DFT results

| Compound | Space group | Theory | Share of Sb s in the valence edge [%] |
|---|---|---|---|
| FrSb3F10 | Cm | r2SCAN+rVV10 | 34 |
| orthorhombic SbF3 | No. 40 | r2SCAN+rVV10 | 34 |
| monoclinic CsSb3F10 | No. 12 | r2SCAN+rVV10 | 42 |